First-principles data

hexafluorobutadiene adsorbed on bare α-quartz SiO2(0001), closed by siloxane bridges (0.70 intact molecules per nm²) was studied in ωB97M-V//r²SCAN+rVV10 (remark: not checked against measurements), where its adsorption energy (negative if bound) equals -0.43 eV.

CO adsorbed on Si(110), with one H on each top Si atom (coverage 0.80 per nm², intact) was studied in HSE06-D3//r²SCAN+rVV10 (remark: not checked against measurements), where its adsorption energy (negative if bound) equals -0.12 eV.